Calculated properties

DFT-r2SCAN run on Lu2Fe3Ga (P63/mmc, No. 194) finished: ΔH_f = -0.23 eV/atom
DFT-r2SCAN run on LaNi2As2 (P4/nmm) finished: net spin moment = 0.00 μB/atom
DFT-r2SCAN run on Cu2ZnSiSe4 (Pmn21) finished: ΔH_f = -0.49 eV/atom
DFT-r2SCAN run on cubic SRO finished: net spin moment = 0.41 μB/atom [experimental value: SrRuO3 (orthorhombic perovskite, Pnma): saturation moment per atom 0.28 μB]
DFT-r2SCAN run on HfAuAl (R3m) finished: volumetric mass density = 11.57 g cm⁻³, energy relative to the most stable decomposition products = 38 meV/atom, cohesive energy of the solid = 5.04 eV/atom, DOS at E_F = 0.12 per eV per atom
r2SCAN+rVV10 run on MnWCl7 (P42/mmc, No. 131) finished: ΔH_f = -1.25 eV/atom
r2SCAN+rVV10 run on NbTe3Br6 (P-1, No. 2) finished: volumetric mass density = 4.97 g cm⁻³, energy relative to the most stable decomposition products = 37 meV/atom, cohesive energy of the solid = 2.94 eV/atom, DOS at E_F = 0.12 per eV per atom
PBEsol+DMFT at 600 K with a fixed double counting, paramagnetic run on SmMnC2 (Amm2, No. 38), double counting: fixed, kelvin: 600 (remark: 4f levels left out; 4f moments left out) finished: gap in the paramagnetic DMFT spectral function = 0.0 eV, long-time local moment from DMFT = 2.0 Bohr magnetons, DMFT local moment μ_loc (instantaneous) = 2.64 Bohr magnetons
r2SCAN+rVV10 run on AgHgOI (Pmma, No. 51) finished: net spin moment = 0.00 μB/atom
r2SCAN+rVV10 run on K2Ga3 (I4/mmm, No. 139) finished: bulk modulus K = 28 GPa
r2SCAN+U run on NiMnFeO4 (Imma, No. 74) finished: ΔH_f = -1.68 eV/atom
r2SCAN+rVV10 run on BaTl4SnPo4 (R-3m, No. 166) finished: theoretical bandgap = 0.64 eV
r2SCAN+rVV10 run on CsAgCd2I6 (P21, No. 4) finished: V/N = 40.8 Å3/atom
PBEsol+DMFT at 600 K run on SrFeO4 (strontium ferrate(VI)) (I41/a, No. 88), double counting: following, kelvin: 600 finished: proportion of states on the magnetic ions at that gap's poorer edge = 42 %
r2SCAN+U run on FrMnF3 (P63/mmc) finished: V/N = 20.0 Å3/atom
DFT-r2SCAN run on CeFe2Ni2Si (Cmmm, No. 65) finished: ΔH_f = -0.34 eV/atom
r2SCAN+U run on CsCoO2 (C2, No. 5) finished: net spin moment = 0.00 μB/atom
DFT-r2SCAN run on Al3Si3O3N5 (P-6, No. 174) finished: ΔH_f = -1.93 eV/atom
r2SCAN+rVV10 run on Na6MnSe4 (P63mc, No. 186) finished: net spin moment = 0.00 μB/atom
DFT-r2SCAN run on RbNiO2 (I-42d, No. 122) finished: volumetric mass density = 4.59 g cm⁻³, energy relative to the most stable decomposition products = 80 meV/atom, cohesive energy of the solid = 4.02 eV/atom
DFT-r2SCAN run on KMgCl3 (Pnma) finished: optical dielectric constant calculated with r2SCAN = 2.67
DFT-HSE06 run on NaLi7F8 (Fm-3m) finished: net spin moment = 0.00 μB/atom
r2SCAN+rVV10 run on Na3WBr6 (R-3, No. 148) finished: largest local moment = 1.96 Bohr magnetons, J_s = 0.00 T, E(lowest non-FM order) − E(FM) = -3 meV per magnetic atom
DFT-PBE run on TmAu3 (I4/mmm, No. 139) finished: volumetric mass density = 16.00 g cm⁻³, energy relative to the most stable decomposition products = 41 meV/atom, DOS at E_F = 0.41 per eV per atom